DFT results

r2SCAN run on GaN (gallium nitride) [#186], B4 structure, fully relaxed (pure) shear in the (10-10)[0001] system (remark: on a k-mesh that may miss the band edges) finished: theoretical band gap (at 17.5% shear strain) = 1.60 eV, theoretical band gap (at 21% shear strain) = 1.40 eV, theoretical band gap (at 24.5% shear strain) = 1.20 eV, theoretical band gap (at 28% shear strain) = 1.00 eV, theoretical band gap (at 31.5% shear strain) = 0.79 eV
HSE06 run on wurtzite ZnS alloyed with Ca at 16.7% of the cation sites, stress-free, Zn₄₀Ca₈S₄₈ SQS supercell, one configuration, monodomain (remark: not checked against measurements; uncertain, as one strain is very soft) finished: piezoelectric constant d31 = -4.8 pm/V, piezoelectric constant d15 = -6.0 pm/V
rev-vdW-DF2 run on Si(nPr)Cl3 adsorbed on bare W(110), molecularly adsorbed at 0.88 per nm² (remark: the same calculation in r2SCAN+rVV10 missed its lab check; at best metastable, as a reacted form is lower in r2SCAN+rVV10) finished: adsorption energy (negative if bound) = -0.84 eV
r2SCAN+rVV10 run on alpha-cristobalite SiO₂ (101) surface, single silanol coverage 4.9 /nm², reaction O-MoCl4* + H2O → O-MoCl3(OH)* + HCl (co-reactant's ligand exchange; following O-H* + MoCl5 → O-MoCl4* + HCl; the grafted Mo is bonded to one O of the surface), A = 1.63 nm² per surface cell finished: lower bound on the transition state's imaginary frequency = 63 cm-1